DFT results

Compound & Space group & System & Theory & Remark & Result \\
\hline
ScAgMo$_{2}$O$_{8}$ & I$\bar{4}$m2, tetragonal & at 7.5 GPa & PBEsol & - & min. optical phonon freq. at Γ (imag. as negative) -64.83 cm⁻¹ \\
InGaP$_{2}$ & Cmmm, orthorhombic & at 3 GPa & r2SCAN & - & longest In bond length in the first coordination shell 2.554 Å; change in cell volume -3.853 % \\
Sc$_{3}$As$_{2}$S & Immm, orthorhombic & at 5 GPa & r2SCAN & - & average DOS within approximately ±0.2 eV of the Fermi level 0.275 states/eV per atom \\
CsNa$_{5}$H$_{4}$F$_{2}$ & Cmmm, orthorhombic & - & PBEsol & - & mean atomic volume 17.2 Å^3/atom \\
MgCd$_{3}$Hg$_{2}$Se$_{6}$ & P3m1, trigonal & - & PBEsol & - & G$_{VRH}$ 14.24 GPa; Young's modulus E in the Hill approximation 39.06 GPa; C$_{11}$ 70.96 GPa; C$_{12}$ 44.25 GPa; C$_{13}$ 36.53 GPa; C$_{33}$ 78.92 GPa \\
Hf3Sc2Zn & P4/mmm & - & HSE06 & - & average DOS within approximately ±0.2 eV of the Fermi level 0.870 states/eV per atom; G$_{VRH}$ 41.37 GPa; Young's modulus E in the Hill approximation 107.0 GPa; C$_{11}$ 141.5 GPa; C$_{12}$ 49.02 GPa; C$_{13}$ 69.57 GPa \\
Mo$_{2}$VC & P6$_{3}$/mmc, hexagonal & - & HSE06 & - & mean atomic volume 13.0 Å^3/atom \\
MgCd$_{2}$STe$_{2}$ & I$\bar{4}$m2, tetragonal & - & PET-OMAD-S (machine-learned potential) & without LO-TO splitting & highest-frequency Γ mode without LO–TO splitting 280 cm⁻¹ \\
CsKCa$_{2}$Sb$_{2}$ & P4mm, tetragonal & - & SCAN & doubtful & hole effective mass m$_{h}$* harmonically averaged over directions 1.117 m₀ \\
K4Se3S & P3m1 & - & PBEsol & without LO-TO splitting & highest-frequency Γ mode without LO–TO splitting 354 cm⁻¹ \\
Hf2TiSiC4 & P3m1 & - & SCAN+rVV10 & - & formation energy per atom -0.28 eV per atom \\
Y2Cu2Sn2Se5S & P1 & - & BEEF-vdW & - & formation energy per atom -1.00 eV per atom \\
IrAl$_{5}$ & Pmmm, orthorhombic & +1.6% biaxial strain in the (010) plane & r2SCAN & - & min. optical phonon freq. at Γ (imag. as negative) 115.1 cm⁻¹ \\
Y$_{2}$SH$_{4}$ & R$\bar{3}$m, rhombohedral & - & r²SCAN+SOC & - & electron band mass 0.52 m₀ \\
MnAg2AuS4 & I-42m & - & HSE06 & - & net magnetization 0.25 Bohr magnetons per atom \\
Mg$_{2}$Mn$_{2}$SeTe$_{3}$ & P$\bar{4}$m2, tetragonal & - & optB88-vdW+SOC & not the ground state; doubtful: the gap is so narrow that the bands may be inverted & hole effective mass m$_{h}$* harmonically averaged over directions 0.345 m₀ \\
CaZnBr$_{2}$ & R$\bar{3}$m, rhombohedral & - & PBEsol & - & formation energy per atom -1.30 eV per atom \\
W2Ir3Zn & P4/mmm & - & r2SCAN & - & unit-cell edge length a 2.802 Å; lattice parameter c 11.08 Å; ρ 19.28 g/cm3; nearest-neighbor distance averaged over all atoms 2.691 Å \\
CdSiP2 & I-42d & - & PET-OMAD-S (machine-learned potential) & - & mean atomic volume 20.9 Å^3/atom \\
In$_{2}$Al$_{3}$P$_{5}$ & I$\bar{4}$m2, tetragonal & - & r2SCAN & - & aggregate shear-wave velocity V$_{S}$ 3.568 km s⁻¹; Debye temperature derived from elastic moduli 419.5 K \\
Tl$_{2}$NaInF$_{6}$ & I4/m, tetragonal & - & LDA & - & electron band mass 0.55 m₀ \\
YNi$_{4}$Al & Cmmm, orthorhombic & - & LDA & - & mean atomic volume 13.2 Å^3/atom \\
K2CdSnS4 & C2 & -0.8% uniaxial strain along [010] & PBEsol & - & min. optical phonon freq. at Γ (imag. as negative) 57.89 cm⁻¹; average ε$_{∞}$ 4.718; long-wavelength index of refraction (isotropic average) 2.172 \\
Hf$_{2}$ZnN & R$\bar{3}$m, rhombohedral & -2.4% biaxial strain in the (0001) plane & r2SCAN & - & min. optical phonon freq. at Γ (imag. as negative) 112.6 cm⁻¹ \\